| Crystal | Space group | System | Functional | Remark | Formation energy [eV] |
|---|---|---|---|---|---|
| K2PbHfSe4 | P2/m | neutral Hf vacancy, 32-atom cell, from the pure elements | HSE06 | doubtful: it includes the strain energy of another functional's geometry | 7.10 |
| RuIn2BiO8 | Cmmm | neutral Ru-on-In antisite, 24-atom cell, from the pure elements | r2SCAN+D3(BJ) | doubtful: it includes the strain energy of another functional's geometry | 1.30 |